Formula, Symmetry, System, Functional, Remark, Result
RbPbIO6, P6322, -, r²SCAN, -, static relative permittivity 8.0
ordered CdSnSb1.5As0.5, C2, absolute temperature 300 K, r2SCAN+rVV10, -, phononic part of the thermal conductivity 4.4 W/mK; κ_L (isotopically pure) 4.4 W/mK; lattice thermal conductivity of a polycrystal with 100 nm grains 2.1 W/mK; thermal diffusivity α (lattice only) 3.6 mm²/s; isochoric volumetric heat capacity 1.22 MJ/(m³ K); heat-capacity-weighted anharmonic linewidth (% of frequency) 2.0
C3H8ON2, Fdd2, -, r2SCAN+rVV10, -, E_above_hull 96 meV atom⁻¹; atomization energy per atom 4.22 eV per atom; ρ 1.24 g/cc
6H-CaAlSi, -, -, r²SCAN, -, upper limit of the phonon spectrum 458 cm^-1; average phonon wavenumber 221 cm^-1; Debye temperature from the first moment of the phonon density of states 424 K; widest phononic band gap 12 cm^-1; energy of zero-point lattice vibrations 41.1 meV atom⁻¹; constant-volume specific heat capacity at 298 K 0.703 J g⁻¹ K⁻¹
AgBi2SbO6, R3, -, r²SCAN, -, ε_inf 5.51; ionic dielectric constant 25.4; n 2.35; Δn 0.086; sub-bandgap reflectance 0.162; electronic polarisability 21.1 Å³ per formula unit
SrCuSbOSe2, P21/m, -, r²SCAN, -, upper limit of the phonon spectrum 639 cm^-1; highest zone-center longitudinal optical phonon frequency 635 cm^-1; average phonon wavenumber 163 cm^-1; Debye temperature from the first moment of the phonon density of states 313 K; widest phononic band gap 243 cm^-1; energy of zero-point lattice vibrations 30.3 meV atom⁻¹
La3O2F5, Pnma, -, r²SCAN, has imaginary modes; without LO-TO splitting, highest-frequency Γ mode without LO–TO splitting 526 cm^-1
half-Heusler LiInSn, F-43m, conduction-band electrons, HSE06+SOC, -, maximum S²σ/τ at 900 K for abs(S) ≥ 100 μV/K 110 ×10¹⁰ W/(m K² s)